According to PBE+D3(BJ), Ru2ClBr5 in Amm2 (-1.5% uniaxial strain along [100], other dimensions held) has a DOS near EF (about ±0.2 eV) of 0.706 states/eV per atom, an energy difference ΔE with respect to the unstrained lattice of 1.482 meV atom⁻¹ and a uniaxial stress (tension positive) of -1.401 GPa.

According to LDA (VWN), WB4 (tungsten tetraboride) in Immm (+1.5% biaxial (001) strain at constant perpendicular cell length) has a DOS near EF (about ±0.2 eV) of 0.086 states/eV per atom.

According to PBE+D3(BJ), Cu6InSn in P4/mmm (ε_biax = -1% in the (001) plane) has a DOS near EF (about ±0.2 eV) of 0.285 states/eV per atom and a mean biaxial stress (tension positive) of -1.696 GPa.

According to DFT (r2SCAN), TaNb2C3 in Immm (+4.5% shear strain between [010] and [100]) has a DOS near EF (about ±0.2 eV) of 0.321 states/eV per atom, an energy difference ΔE with respect to the unstrained lattice of 12.61 meV atom⁻¹ and a shearing stress (τ) of 8.148 GPa.

At the rev-vdW-DF2 level, PtVGeSi in Pm (ε_biax = +3% in the (001) plane) shows a DOS near EF (about ±0.2 eV) of 0.700 states/eV per atom, an energy difference ΔE with respect to the unstrained lattice of 16.92 meV atom⁻¹ and a mean biaxial stress (tension positive) of 5.230 GPa.

Experiment gives Cu (Fm-3m) a shear modulus of 48.3 GPa (293 K, 99.9% purity), a Young's modulus of 120 GPa (fcc), a C11 of 168 GPa (fcc, single crystal, 298 K) and a C12 of 123 GPa (fcc, single crystal, 298 K). According to DFT (r2SCAN), Cu in Fm-3m has a DOS near EF (about ±0.2 eV) of 0.284 states/eV per atom, an average Fermi velocity of 11.51 10⁵ m/s, an arithmetic mean of the Voigt and Reuss shear moduli of 56.62 GPa, a Hill Young's modulus EH of 151.9 GPa, a second-order elastic constant C11 of 198.0 GPa and a second-order elastic constant C12 of 141.0 GPa.

At the WC level, face-centered cubic rhodium (at a pressure of 10 GPa) shows a DOS near EF (about ±0.2 eV) of 1.237 states/eV per atom and an average Fermi velocity of 6.379 10⁵ m/s.

In the lab, In (A6, I4/mmm) shows a shear modulus of 3.68 GPa. In the lab, In (I4/mmm) shows a Young's modulus of 10.5 GPa (298 K). According to DFT (PBE), In in Fm-3m has a DOS near EF (about ±0.2 eV) of 0.485 states/eV per atom, an average Fermi velocity of 13.66 10⁵ m/s, an arithmetic mean of the Voigt and Reuss shear moduli of 3.06 GPa, a Hill Young's modulus EH of 8.91 GPa, a second-order elastic constant C11 of 35.63 GPa and a second-order elastic constant C12 of 34.73 GPa.

According to DFT (PBEsol), CsB3C5 in Amm2 has a DOS near EF (about ±0.2 eV) of 0.183 states/eV per atom.

According to DFT (PBEsol), MnAu2Al in Fm-3m has a DOS near EF (about ±0.2 eV) of 0.397 states/eV per atom, an average Fermi velocity of 7.890 10⁵ m/s, a spin polarization near EF of -26.28 % and a largest local magnetic moment (spin contribution) of 3.681 Bohr magnetons.

According to DFT (LDA), a freestanding sheet of ZrSnTe4 (uniaxial Δa/a0 = +0.8%, with a the shortest lattice vector) has a DOS near EF (about ±0.2 eV) of 0.334 states/eV per atom, an energy difference ΔE with respect to the unstrained lattice of 0.311 meV atom⁻¹ and a uniaxial stress (tension positive) of 0.346 N/m.

At the DFT (r2SCAN) level, AuSbTe2 in R3m shows a DOS near EF (about ±0.2 eV) of 0.556 states/eV per atom and an average Fermi velocity of 8.461 10⁵ m/s.

According to DFT (PBEsol), LaPd2Ge2 in I4/mmm has a DOS near EF (about ±0.2 eV) of 0.567 states/eV per atom.

At the RPBE level, ZrWMo2N4 in P2/m (under uniaxial strain of +1.5% in the [010] direction) shows a DOS near EF (about ±0.2 eV) of 0.465 states/eV per atom.

At the DFT (PBEsol) level, Co2Ni3Cu2 in Cm shows a DOS near EF (about ±0.2 eV) of 1.110 states/eV per atom, a spin polarization near EF of -68.08 % and a largest local magnetic moment (spin contribution) of 1.664 Bohr magnetons.

At the rev-vdW-DF2 level, TiTaAlC in P-3m1 (ε_biax = -1.5% in the (0001) plane) shows a DOS near EF (about ±0.2 eV) of 0.265 states/eV per atom.

At the MS2 level, MnP-type platinum monogermanide in Pnma ([001]–[010] shear strain: +6.75%) shows a DOS near EF (about ±0.2 eV) of 0.268 states/eV per atom.

At the DFT (PBEsol) level, HfSi3N4 in P4/mmm shows a DOS near EF (about ±0.2 eV) of 0.363 states/eV per atom.

At the DFT (LDA) level, TaWMoS6 in P3m1 (-1.5% biaxial strain in the (0001) plane) shows a DOS near EF (about ±0.2 eV) of 0.263 states/eV per atom.

At the DFT (PBE) level, ZrNb2CN2 in I4/mmm (ε_biax = +3% in the (110) plane) shows a DOS near EF (about ±0.2 eV) of 0.430 states/eV per atom.

According to DFT (PBE), ZrTiSi2 in Pmmm has a DOS near EF (about ±0.2 eV) of 0.520 states/eV per atom, an average Fermi velocity of 4.412 10⁵ m/s, an arithmetic mean of the Voigt and Reuss shear moduli of 35.68 GPa, a Hill Young's modulus EH of 97.46 GPa, a Poisson's ratio from the Hill-averaged bulk and shear moduli of 0.366 and an isotropic aggregate VP of 5.836 km s⁻¹.

At the rev-vdW-DF2 level, Pd3AlPb2Br2 in Imm2 (at a pressure of 1.5 GPa) shows a DOS near EF (about ±0.2 eV) of 0.350 states/eV per atom.

According to DFT (PBE), Mg3Y2In3 in P-6m2 has a DOS near EF (about ±0.2 eV) of 0.647 states/eV per atom.

According to DFT (PBEsol), MoCoSi4 in R-3m has a DOS near EF (about ±0.2 eV) of 0.419 states/eV per atom.

According to DFT (r2SCAN), Zr2MoRu3Si3 in Amm2 (+2% uniaxial strain along [100]) has a DOS near EF (about ±0.2 eV) of 0.544 states/eV per atom, an energy difference ΔE with respect to the unstrained lattice of 2.513 meV atom⁻¹ and a uniaxial stress (tension positive) of 2.627 GPa.

At the revPBE level, RbSr3AsSe2 in P4/mmm (ε_biax = -1% in the (001) plane) shows a DOS near EF (about ±0.2 eV) of 0.213 states/eV per atom.

According to WC, Li2Cl3 in R-3c has a DOS near EF (about ±0.2 eV) of 1.011 states/eV per atom.

According to rSCAN, rock-salt titanium nitride in Fm-3m has a DOS near EF (about ±0.2 eV) of 0.404 states/eV per atom and an average Fermi velocity of 7.377 10⁵ m/s.

At the DFT (PBE) level, PtPdS4 in P2/m shows a DOS near EF (about ±0.2 eV) of 0.194 states/eV per atom.

At the DFT (PBEsol) level, MgHfH3 in Cmcm shows a DOS near EF (about ±0.2 eV) of 0.242 states/eV per atom.

At the DFT (PBEsol) level, NiAs (nickel arsenide) in P63/mmc (B4-type starting model) (remark: doubtful) shows a DOS near EF (about ±0.2 eV) of 0.723 states/eV per atom and an average Fermi velocity of 5.282 10⁵ m/s.

At the DFT (PBEsol) level, ZrNbCN in R3m shows a DOS near EF (about ±0.2 eV) of 0.328 states/eV per atom and an average Fermi velocity of 6.766 10⁵ m/s.